Simulation summary

formula	system	theory	remark	result
low-density amorphous form of SiO2	reaction Si-O + HF → Si-F + H-O of one molecule with one Si-O bond, via the lowest-energy TS located among the bonds studied	r2SCAN on r2SCAN+rVV10 geometries	barely checked against measurements; the glass is a bond-switching model; probably about 0.2 eV too low, to judge by coupled cluster on molecules; the attacked bond doesn't fully break	barrier height from the molecule's lowest-energy configuration adjacent to the bond 0.74 eV
H-covered Si(110)	reaction BCl3(g) + H* → BCl2* + HCl(g) (exchange with a surface group; the two bonds swap partners) at a surface Si atom, 1.25 nm² cell	HSE06-D3(BJ)//r2SCAN+rVV10	not checked against measurements	ΔE‡ (from the adsorbed state) 1.91 eV; transition-state energy relative to the separated reactants 1.55 eV; reverse activation barrier measured from the adsorbed final state 1.04 eV; energetic span of the reaction path, desorption included (largest rise from any state to a later one) 1.91 eV